Calculated properties

β-Si3N4(10-10) slab, initially clean, following replacement of nitrogen by chlorine (2.3 N nm⁻², 3 Cl for each), periodic surface cell, 1.32 nm² in area / r2SCAN+rVV10 (remark: a rebuilt layer, which a real surface needn't reach) / shift of the vacuum level from the unmodified surface, relative to the potential deep in the slab 0.16 eV
NH2/H-terminated GaN(10-10) (NH2 on every top Ga, H on every top N) with 8.1 HF nm⁻² adsorbed, periodic surface cell, 0.99 nm² in area / HSE06//r2SCAN+rVV10 / shift of the vacuum level from the unmodified surface, relative to the potential deep in the slab -0.86 eV